Calculated properties

Formula, Space group, System, Theory, Density of states within about 0.2 eV of the Fermi level [states/eV per atom]
ZrTaSnSe₆, P3m1, at 4 gigapascals, PBE+D3(BJ), 0.303